Calculated properties

[PBEsol ΔSCF on r²SCAN+rVV10 geometries] Si(100)-(2×1):Cl with Cl–Si–Si–Cl dimers, P atom (in C4H11O3P; bonded to 3 O and C) of reacted BuPO3H2 (bonded to the surface, from which Cl came loose), adsorbate coverage of 0.42 per nm² (remark: its lab check passed, but had no case like this; other products may be lower): core-level P 2p3/2 binding energy (from the vacuum level of the adsorbate-free surface, calibrated to one measured line) = 139.79 eV
[PBEsol ΔSCF on r²SCAN+rVV10 geometries] hydroxylated monoclinic HfO2(-111) surface (2.3 terminal OH/nm², 2.3 bridging OH/nm²), P atom (bonded to 3 Cl) of intact adsorbed PCl3, adsorbate coverage of 0.76 per nm² (remark: its lab check passed, but had no case like this; at best metastable, as a reacted form is lower; less sure, as electrons probably drifted into a level that the hole pulls down): core-level P 2p3/2 binding energy (from the vacuum level of the adsorbate-free surface, calibrated to one measured line) = 138.61 eV